First-principles data

Formula; Space group; Case; Theory; Remark; Result
LN-type zinc metastannate; -; (01-15) slab; DFT (r2SCAN); may be polar; γ_surf 1.6 J/m²
Hf2TaN2; P4/nmm; -; DFT (r2SCAN); -; calculated Eg 0.0 eV
zinc gallium aluminum sulfide (Zn4GaAl5S12); P1, No. 1; -; DFT (r2SCAN); -; compression modulus 41 GPa
Y2NaOF5; I-4m2, No. 119; -; DFT (r2SCAN); -; total magnetic moment per atom 0.0 μB per atom
iron indium vanadium oxide (FeInV2O8); C2/m, No. 12; -; r2SCAN+U; -; "largest site-resolved magnetic moment 3.93 μ_B; magnetization 0.00 T; energy of the lowest non-ferromagnetic order relative to the ferromagnetic state -3 meV per magnetic atom"
NiCoO2; C2/m; (111) surface; DFT (r2SCAN); -; γ_surf 1.2 J/m²
A15 V3Sb; -; -; DFT-PBEsol; -; compression modulus 191 GPa
La2Hf3N6; C2/m; -; DFT (r2SCAN); -; average volume per atom 15 Å³/atom